Task: estimate the r²SCAN ΔSCF on r²SCAN+rVV10 geometries result for a Cl atom (bonded to Cl, and to Hf of the surface) of intact adsorbed Cl2 on clean (001)-oriented monoclinic HfO$_2$ surface (coverage 0.95 per nm²) (remark: its lab check passed, but had no case like this; the surface is metastable, as it has a lower form; partly dissociated, with a bond stretched by over 18%; at best metastable, as a reacted form is lower; a bond of the surface opens).
Answer: Cl 2p3/2 core ionization energy (relative to the vacuum level of the surface with no adsorbate, calibrated using one experimental peak) 204.24 eV

Task: estimate the HSE06 on r²SCAN geometries result for a Zn atom (bonded to 4 O; 3.05 Å from the defect) at interstitial H (charge -1; as H on metal; nearest metals Zn at 1.7 Å, Zn at 1.9 Å, In at 2.3 Å, Ga at 2.4 Å and Zn at 3.1 Å) in amorphous In-Ga-Zn-O (In:Ga:Zn = 5:1:3) (remark: such values missed their lab check; a learned potential made the glass; usually not the lowest form at this charge).
Answer: QCC C_Q for Zn-67 -21.4 MHz